Calculated properties

DFT-r2SCAN run on (100) MoTaC₂ surface (space group Imm2, #44), 4.4 Å slab (remark: doubtful: it includes the strain energy of another functional's geometry) finished: surface formation energy = 3.1 J/m2
LAK run on (010) ordered Hf₀.₅Zr₀.₅O₂ surface (space group P2₁/m, #11), 5.4 Å slab (remark: doubtful: it includes the strain energy of another functional's geometry) finished: surface formation energy = 1.9 J/m2
PET-MAD-S 1.6 (machine-learned potential) run on (11-20) AlAg surface (space group R-3m, #166), 4.4 Å slab finished: surface formation energy = 1.2 J/m2
DFT-PBEsol run on (001) SnZrO₄ surface (space group I4₁/amd, #141), 6.9 Å slab finished: surface formation energy = 2.0 J/m2
MACE-MPA-0 (machine-learned potential) run on monteponite (CdO), (110) slab, 6.7 Å slab finished: surface formation energy = 1.1 J/m2 [experiment: CdO (Fm-3m): mean surface energy 0.5 J/m² (rough surface enthalpy from heat of dissolution of powder, heat of solution calorimetry)]
MACE-MPA-0 (machine-learned potential) run on (11-20) YLuO₃ surface (space group P3m1, #156), 5.4 Å slab finished: surface formation energy = 1.5 J/m2
DFT-PBE run on BaPbS2 (space group R-3m), (11-20) surface, 8.7 Å film (remark: doubtful: it includes the strain energy of another functional's geometry) finished: surface formation energy = 0.4 J/m2
MS2 run on (010) ordered Ge₀.₅Si₀.₅O₂ surface (space group P2₁2₁2, #18), 7.0 Å slab (remark: doubtful: it includes the strain energy of another functional's geometry) finished: surface formation energy = 1.5 J/m2
DFT-PBE run on (11-20) CoRh surface (space group P-6m2, #187), 6.6 Å slab finished: surface formation energy = 2.3 J/m2
MACE-MPA-0 (machine-learned potential) run on PtGa (space group P213), (110) surface, 3.5 Å film finished: surface formation energy = 1.0 J/m2
vdW-DF-cx run on CuRu3 (space group Pm-3m), (111) surface, 6.5 Å film (remark: doubtful: it includes the strain energy of another functional's geometry) finished: surface formation energy = 2.4 J/m2
DFT-r2SCAN run on (0001) C40 WSi₂ surface, 11.0 Å slab finished: surface formation energy = 2.0 J/m2
DFT-PBEsol run on ScAlN2 (space group R-3m), (11-20) surface, 6.1 Å film finished: surface formation energy = 2.7 J/m2
DFT-PBEsol run on (010) In₂Ir surface (space group Fddd, #70), 10.0 Å slab (remark: doubtful: it includes the strain energy of another functional's geometry) finished: surface formation energy = 1.2 J/m2
DFT-r2SCAN run on (11-20) SnPbSeTe surface (space group R3m, #160), 4.4 Å slab finished: surface formation energy = 0.2 J/m2
optB88-vdW run on (10-10) LiC₆ surface (space group P6/mmm, #191), 7.5 Å slab (remark: doubtful: it includes the strain energy of another functional's geometry) finished: surface formation energy = 3.9 J/m2
PET-OMat-S (machine-learned potential) run on CoNiCu (space group P3m1), (11-20) surface, 3.7 Å film finished: surface formation energy = 2.2 J/m2
DFT-PBE run on Sc3InAlN5 (space group Imm2), (010) surface, 4.5 Å film finished: surface formation energy = 0.9 J/m2
PET-OMat-S (machine-learned potential) run on (10-10) Cr₂Ta surface (space group P6₃/mmc, #194), 12.6 Å slab finished: surface formation energy = 3.1 J/m2
DFT-PBE run on (001) Mo₂WSi₆ surface (space group C222, #21), 19.7 Å slab (remark: doubtful: it includes the strain energy of another functional's geometry) finished: surface formation energy = 1.9 J/m2
DFT-r2SCAN run on (11-20) Sn₂GeSeTe₂ surface (space group P3m1, #156), 8.5 Å slab finished: surface formation energy = 0.2 J/m2
DFT-r2SCAN run on Cd4S3Se (space group P3m1), (11-20) surface, 10.6 Å film (remark: doubtful: it includes the strain energy of another functional's geometry) finished: surface formation energy = 0.4 J/m2
DFT-PBE run on Ga4AlP5 (space group I-4m2), (100) surface, 5.8 Å film finished: surface formation energy = 0.8 J/m2
rVV10 run on (110) Sn₄PbSe₅ surface (space group I4/mmm, #139), 9.0 Å slab (remark: doubtful: it includes the strain energy of another functional's geometry) finished: surface formation energy = 0.4 J/m2